Calculated properties

A 2D slab of W2MoS6 (space group Cm, #8) (3-layer slab) was studied in PBE+D3(BJ), where its energy of cleavage equals 0.6 J/m^2.
A 2D slab of 2H-GaS (2-layer slab) was studied in PBE+D3(BJ), where its energy of cleavage equals 0.3 J/m^2.
Within PBE+rVV10L, a 2D slab of bulk Janus 3R-MoSSe (3-layer slab) is found to have an energy of cleavage of 0.4 J/m^2.
Within PBE+D3(BJ), a 2D slab of CdI2-type SnSe2 (4-layer slab) is found to have an energy of cleavage of 0.4 J/m^2.